crystal & case & functional & remark & Hf 4f7/2 binding energy (referenced to the vacuum level of the adsorbate-free surface, calibrated to one measured line) [eV] \\
\hline
bare monoclinic HfO2(001) & surface Hf atom (bonded to 4 O, and to 3 F of the adsorbate; 0.8 Å below the adsorbate-free surface's top heavy atom) beside reacted MoF6 (split into F4Mo (on Hf and O) and 2 × F (on Hf)), coverage 0.95 per nm² & HSE06 ΔSCF on r2SCAN+rVV10 geometries & its lab check passed, but had no case like this; the surface is metastable, as it has a lower form; its calibration, in a metal, may not carry over; other products may be lower; less sure for a transition metal in a compound & 22.42 \\